Calculated properties

Within r2SCAN meta-GGA, a Mg4Ag5Bi(110) slab (P4/mmm, #123) (thickness t = 7.1 Å) is found to have a work function of 3.99 eV.
Within rev-vdW-DF2, the point defect V_{Sr}⁰ (14-fold site) in Sr3Ga8 (P-1, #2) (44-atom cell, Ga-rich growth conditions) (remark: doubtful: it includes the strain energy of another functional's geometry) is found to have a defect formation energy of 1.27 eV.